At the r2SCAN+rVV10 with independent particles and HSE06's gap, at long wavelengths level, trigonal Li₂BaTe₂ (No. 164) shows an independent-particle birefringence Δn in the long-wavelength limit of 0.022 and an independent-particle refractive index in the long-wavelength limit of 2.27.

According to r2SCAN with independent particles and HSE06's gap, at long wavelengths, triclinic LiYMo₂O₈ (No. 2) has an independent-particle birefringence Δn in the long-wavelength limit of 0.022 and an independent-particle refractive index in the long-wavelength limit of 2.02.

According to r2SCAN with independent particles and HSE06's gap, at long wavelengths, orthorhombic Sb₄Te₃S₃ (No. 26) has an independent-particle birefringence Δn in the long-wavelength limit of 0.765 and an independent-particle refractive index in the long-wavelength limit of 4.66.

At the r2SCAN+rVV10 with independent particles and HSE06's gap, at long wavelengths level, chalcopyrite ZnSiAs₂ (No. 122) shows an independent-particle birefringence Δn in the long-wavelength limit of 0.020 and an independent-particle refractive index in the long-wavelength limit of 3.22. Experimentally, it has a refractive index of 3.19 (chalcopyrite, at 10600 nm).